Q: What does HSE06 ΔSCF on r2SCAN+rVV10 geometries give for a surface Hf atom (bonded to 6 O, and to N of the adsorbate; 1.7 Å below the adsorbate-free surface's top heavy atom; one of 2 alike) beside intact adsorbed Hf(NMe2)4 on hydroxylated monoclinic HfO2(-111), with 2.3 terminal OH and 2.3 bridging OH per nm² (coverage 0.76 per nm²) (remark: its lab check passed, but had no case like this; at best metastable, as a reacted form is lower; less sure for a transition metal in a compound)?
A: The Hf 4f7/2 core-level shift with respect to the substrate line is -0.02 eV.